Formula	Case	Functional	Remark	Stable charge with the Fermi level at the VBM of Si0.75Ge0.25 [e]	Stable charge with the Fermi level at the CBM of Si0.75Ge0.25 [e]
Si dangling bond (backed by three Si) with B in place of the Si near the interface of SiO2 on Si0.75Ge0.25(001) strained to Si	0.8 Å into the Si0.75Ge0.25 from interface 2	r2SCAN meta-GGA	one site in one model; shallow levels aren't counted	0.00	-1
Si vacancy with added 2 H near the interface of pseudomorphic Si0.75Ge0.25 on Si(001)	3.4 Å into the Si from interface 1	HISS	one site in one model; shallow levels aren't counted	1	-1